[r2SCANh] Ca15MgGe16N32 (space group I-4): atomic volume = 13 Å³ per atom